According to AK13, MgZn3TeS2Se [Amm2] has an electron effective mass of 0.26 electron masses.
According to GFN1-xTB (tight binding), PbSi4C5 [P3m1, no. 156] has an electron effective mass of 0.85 electron masses.
According to r²SCAN+rVV10, Tl2ICl [Amm2] has an electron effective mass of 0.36 electron masses.
According to r²SCAN+D3(BJ), CsRb2TaTe4 [I-42m, no. 121] has an electron effective mass of 0.80 electron masses.
According to PBEsol, Li2ZnSiS4 [Pmn2_1, no. 31] has an electron effective mass of 0.30 electron masses.
According to LDA, Be2Cd4SeTe5 [P3m1, no. 156] has an electron effective mass of 0.08 electron masses.
According to PBEsol, Ag2AlInSeS3 [P1, no. 1] has an electron effective mass of 0.13 electron masses.
According to HSE06, BaSrCdMoO6 [F-43m, no. 216] has an electron effective mass of 1.80 electron masses.
At the LDA level, ordered ZnSe0.5Te0.5 [P3m1, no. 156] shows an electron effective mass of 0.07 electron masses.
According to revTPSS, Cd2MgSeTe2 [P3m1, no. 156] has an electron effective mass of 0.10 electron masses.
At the PBEsol level, Sr2V2O7 [C2/m] (remark: doubtful) shows an electron effective mass of 2.09 electron masses.
According to r2SCAN, Na2PtF6 [Fm-3m] has an electron effective mass of 1.46 electron masses.
At the r²SCAN+rVV10 level, MgCdZn3Te5 [R3m] shows an electron effective mass of 0.12 electron masses.
At the HSE06 level, HgZn3S3Te [P3m1, no. 156] shows an electron effective mass of 0.15 electron masses.
At the LDA level, MgBeSe2 [I-42d, no. 122] shows an electron effective mass of 0.38 electron masses.
At the r2SCAN level, In3AlP3Sb [Cm, no. 8] shows an electron effective mass of 0.10 electron masses.
According to r²SCAN+SOC, HgBeC4N4S4 [I-4, no. 82] has an electron effective mass of 2.73 electron masses.
According to r2SCAN, Na2SnGeI6 [R3, no. 146] (remark: doubtful) has an electron effective mass of 0.51 electron masses.
At the r2SCAN level, Cd2SnSiAs4 [I-4] shows an electron effective mass of 0.04 electron masses.
According to mBEEF, Be2Ge2P3As [C2, no. 5] has an electron effective mass of 0.36 electron masses.
According to PBEsol, GaAl6BN8 [F-43m, no. 216] has an electron effective mass of 0.43 electron masses.
At the HSE06 level, Hf2Sn2PtS10 [P-3m1, no. 164] shows an electron effective mass of 0.59 electron masses.
At the LDA level, Cd3Zn4S6Se [R3m, no. 160] shows an electron effective mass of 0.11 electron masses.
At the r2SCAN level, ZrHgS2 [R-3m] shows an electron effective mass of 0.38 electron masses.